Computed values

| crystal | space group | case | measured | theory | ΔHf [eV/atom] |
|---|---|---|---|---|---|
| BaBe2(PO4)2 | P-3 | - | - | r2SCAN meta-GGA | -2.93 |
| CeCo2P2 | I4/mmm | - | - | r2SCAN meta-GGA | -1.02 |
| K2MnCl5 | P4/mmm | - | - | r²SCAN+U+rVV10 | -1.77 |
| CaLu2H6 | I4/mmm | - | - | r2SCAN meta-GGA | -0.70 |
| BeSO4 | I-4 | - | formation enthalpy -288.05 kcal/mol, or -2.0818 eV/atom (α, 298 K) | r²SCAN+rVV10 | -2.02 |
| KPO3 (potassium metaphosphate) | P212121 | - | KPO3 (monoclinic, P21/c): formation enthalpy -1246 kJ/mol, or -2.583 eV/atom | r2SCAN meta-GGA | -2.44 |
| Fe2NiIrPt | Cm | - | - | r2SCAN meta-GGA | -0.12 |
| NiMnGeO4 | Imma | - | - | r²SCAN+U | -1.78 |
| Cr2TaWO8 | Imm2 | - | - | r2SCAN meta-GGA | -2.55 |
| Sr2CoSbO6 | R-3 | no spin | - | r2SCAN meta-GGA | -2.20 |
| Li2SrTiO4 | P63cm | - | - | HSE06 hybrid DFT | -2.76 |
| Zr2PdZn | Fm-3m | - | - | DFT (PBE) | -0.37 |
| P2S2I4 | C2/m | - | - | optB86b-vdW | -0.05 |
| Li2HfN2 | P-3m1 | - | - | r2SCAN meta-GGA | -1.36 |
| BaPbHgF6 | P3m1 | - | - | r2SCAN meta-GGA | -2.76 |
| Sc3FeAl3Si2 | P-62m | - | - | DFT (PBE) | -0.67 |